Computed values

| compound | symmetry | functional | nearest neighbours (Ni–Sn) [Å] | nearest neighbours (Ca–Sn) [Å] |
|---|---|---|---|---|
| Sn2NiCa2 | C2/m, #12 | r2SCAN meta-GGA | 2.56 | 3.16 |